First-principles data

r2SCAN+rVV10 predicts that orthorhombic B2AsP in Pmc21, no. 26 has a shear modulus of 156 GPa and a Young's modulus of 352 GPa.

PBE0 gives O3-type FeNaO2 a calculated band gap of 3.53 eV.

r2SCAN+rVV10 predicts that rhombohedral Hf2Sc6Mg3Te16 in R3m, no. 160 has an energy of formation of -1.22 eV per atom.

G0W0 with spin-orbit coupling predicts that tetragonal ordered GaSb0.2As0.8 in I-4, no. 82 has a calculated band gap of 1.07 eV.